Computed values

| Compound | Symmetry | Method | Cell volume per atom [Å³ per atom] |
|---|---|---|---|
| C2I | #51 | r²SCAN+rVV10 | 19.3 |